DFT results

When MgHF (I41md) is calculated with HSE06, the density is 2.311 g/cm^3, the ⟨d_NN⟩ is 1.962 Å, the a-axis length is 6.488 Å and the lattice parameter c is 6.052 Å.

When Fe3Au8 (No. 12) (AFM, alternating (010) planes) is calculated with r²SCAN, the density is 16.03 g/cm^3 and the ⟨d_NN⟩ is 2.754 Å.

We ran PBEsol on Cd4SSe3 (P4/mmm) and found that its density is 6.848 g/cm^3, its ⟨d_NN⟩ is 2.749 Å, its a-axis length is 3.949 Å, its lattice parameter c is 11.18 Å and its average distance from the Cd site to its 6 nearest neighbors is 2.793 Å.

We ran r²SCAN on NbMo3C4 (No. 42) and found that its density is 8.367 g/cm^3, its ⟨d_NN⟩ is 2.182 Å, its a-axis length is 5.677 Å, its b-axis lattice constant is 5.900 Å, its lattice parameter c is 10.16 Å and its average distance from the Mo site to its 6 nearest neighbors is 2.206 Å.

We ran r²SCAN+D3(BJ) on ordered W0.25Mo0.75S0.25Se1.75 (No. 6) and found that its density is 7.240 g/cm^3, its ⟨d_NN⟩ is 2.495 Å, its a-axis length is 5.690 Å, its b-axis lattice constant is 3.286 Å, its lattice parameter c is 12.96 Å and its conventional unit-cell parameter β is 90.00 °.

When HgGa2SSe3 (P1) is calculated with HSE06, the density is 5.665 g/cm^3, the ⟨d_NN⟩ is 2.392 Å, the a-axis length is 5.745 Å, the b-axis lattice constant is 5.787 Å, the lattice parameter c is 6.713 Å and the average distance from the Hg site to its 4 nearest neighbors is 2.644 Å.

When C12H18Cd2Cl4N6Te2 (No. 2) is calculated with r²SCAN+D3(BJ), the density is 2.554 g/cm^3, the ⟨d_NN⟩ is 1.361 Å, the a-axis length is 7.710 Å, the b-axis lattice constant is 8.813 Å, the lattice parameter c is 8.873 Å and the mean first-shell distance at the Te site is 2.084 Å.

When MgCr3VSe8 (No. 160) is calculated with r²SCAN, the density is 5.048 g/cm^3, the ⟨d_NN⟩ is 2.464 Å, the a-axis length is 7.459 Å, the lattice parameter c is 17.67 Å and the mean first-shell distance at the Se site is 2.532 Å.